monoclinic ordered Ba₀.₂Sr₀.₂Ca₀.₆O in Cm; r²SCAN+D3(BJ) (remark: doubtful: it includes the strain energy of another functional's geometry); mixing enthalpy with respect to C2/m BaSr₄O₅ and C2/m BaCa₄O₅ 11.78 meV per atom